Calculations on a pair made of scandium on the hafnium site and strontium on the hafnium site in monoclinic hafnium oxide with PBE0 (remark: the host may rearrange around Sc_Hf–Sr_Hf(-1)) yield a metastable (1-/2-) thermodynamic transition level above the valence band edge of 2.10 eV.